formula, case, functional, remark, result
amorphous In-Ga-O with In:Ga = 1:1, "random O atom, defect-free", r2SCAN with half a core hole, such values missed their lab check; a learned potential made the glass, "center of gravity of the O K-edge absorption spectrum between 528 and 548 eV (broadened by 1 eV, calibrated against the measured peak of ZnO, highest of 64 sites) 539.42 eV; O K-edge NEXAFS centroid variability between sites (1 SD, n = 64) 0.33 eV; mean O K-edge absorption centroid energy of the 15 O atoms bonded to 2 In and 1 Ga (window 528–548 eV, broadening 1 eV, energy scale calibrated to the measured peak of ZnO) 538.82 eV; mean O K-edge absorption centroid energy of the 12 O atoms bonded to 2 In and 2 Ga (window 528–548 eV, broadening 1 eV, energy scale calibrated to the measured peak of ZnO) 538.98 eV; spectral center of mass of the oxygen K-edge XAS within 528–548 eV, after 1 eV broadening and alignment to the measured ZnO peak, mean over the 7 oxygen sites 3-fold coordinated by indium 538.34 eV; mean O K-edge absorption centroid energy of the 6 O atoms bonded to 3 In and 1 Ga (window 528–548 eV, broadening 1 eV, energy scale calibrated to the measured peak of ZnO) 538.67 eV"
amorphous oxide with a metal composition of In:Ga:Zn = 4:2:3, "random O atom, defect-free", r2SCAN with a full core hole, such values missed their lab check; a learned potential made the glass, "mean O K-edge absorption centroid energy of the 3 O atoms bonded to 2 In and 2 Zn (window 528–548 eV, broadening 1 eV, energy scale calibrated to the measured peak of ZnO) 538.56 eV; mean O K-edge absorption centroid energy of the 5 O atoms bonded to 3 In and 1 Zn (window 528–548 eV, broadening 1 eV, energy scale calibrated to the measured peak of ZnO) 538.41 eV; mean O K-edge absorption centroid energy of the 7 O atoms bonded to 1 In and 2 Ga (window 528–548 eV, broadening 1 eV, energy scale calibrated to the measured peak of ZnO) 538.62 eV; O K-edge XAS centroid (528–548 eV, 1 eV broadening, calibrated to the measured ZnO peak, averaged over the 9 O sites bonded to 1 In, 1 Ga and 1 Zn) 538.51 eV"